Computed values

| Formula | Symmetry | System | Method | Remark | Result |
|---|---|---|---|---|---|
| corundum (aluminum(III) oxide) | - | Mo at the Al position, net spin 2 μB at charge -1 and 1 μB at charge -2 | HISS | - | total mass-weighted distortion ΔQ (-1/-2) 1.43 amu^½ Å; largest atomic displacement between the -1 and -2 charge states 0.12 Å |
| wurtzite aluminium nitride | - | Al vacancy paired with Ga at the Al position, net spin 2 μB at charge -1 and 1 μB at charge -2 | r2SCAN | - | total mass-weighted distortion ΔQ (-1/-2) 1.04 amu^½ Å; largest atomic displacement between the -1 and -2 charge states 0.10 Å |
| BN | F-43m | Zn on B's site, net spin 1 μB at charge 0 and 0 μB at charge -1 | HSE06 | - | total mass-weighted distortion ΔQ (0/-1) 0.49 amu^½ Å; largest atomic displacement between the 0 and -1 charge states 0.04 Å |
| 4H-carborundum | - | Y at the Si position, on the quasi-cubic site of Si, net spin 0 μB at charge +1 and 1 μB at charge 0 | DD-r²SCAN | the spin is unsure; may be a broken-symmetry spin state | total mass-weighted distortion ΔQ (+1/0) 1.58 amu^½ Å; largest atomic displacement between the +1 and 0 charge states 0.15 Å |